According to PET-OMat-S (machine-learned potential), Au₄C₂Ge in R3m (at 3 GPa) has a volume per atom of 15.9 Å³ per atom.